Calculated properties

Task: estimate the PBE+D3(BJ) result for a sheet of MoSSe [P-3m1] (2 layers).
Answer: electron affinity 4.56 eV

Task: estimate the revPBE result for Ge2STe(010) surface [Cm, No. 8] (8.1 Å thick layer).
Answer: electron affinity 3.73 eV

Q: What does SCAN give for the (001) surface of rock-salt BaO [Fm-3m] (5.5 Å film)?
A: The electron affinity is 0.83 eV.
Experimentally, BaO (Fm-3m) has an electron affinity of 1.3 eV.

Q: What does PBE0@PBE give for a 2D sheet of BN [P-6m2, No. 187] (number of layers: 3)?
A: The electron affinity is 0.52 eV.
Experimentally, BN (cubic, F-43m) has an electron affinity of -0.3 eV.

Q: What does PBEsol give for the (11-20) surface of SrZn2Sb2 [P-3m1] (4.6 Å film)?
A: The electron affinity is 3.10 eV.

Task: estimate the r2SCAN+rVV10 result for a 2D sheet of WMoSTe3 [Cm, No. 8] (1-layer-thick film) (remark: doubtful).
Answer: electron affinity 4.09 eV

Task: estimate the LDA result for a 2D sheet of BiSbSe2Te [R3m, No. 160] (number of layers: 3) (remark: doubtful).
Answer: electron affinity 5.70 eV

Q: What does r2SCAN give for Ga2BAsSb2(100) surface [Imm2, No. 44] (7.9 Å thick layer)?
A: The electron affinity is 4.33 eV.

Task: estimate the rev-vdW-DF2 result for a sheet of 3R-WS2 [R3m] (1 layer).
Answer: electron affinity 4.01 eV

Task: estimate the HSE06@PBE result for the (110) surface of AgO4I [I-42m] (11.1 Å film).
Answer: electron affinity 5.93 eV

Q: What does PW91 give for CuPt-ordered InGaAs2(11-20) surface [R3m, No. 160] (4.2 Å thick layer)?
A: The electron affinity is 3.64 eV.

Task: estimate the AM05 result for wurtzite-derived MgGeN2(100) surface (13.7 Å thick layer).
Answer: electron affinity 3.12 eV